At the r²SCAN level, the (411) surface of Cu-Au compound Cu4Au5 (I4/mmm, #139) shows an E_surf of 1.15 J/m^2.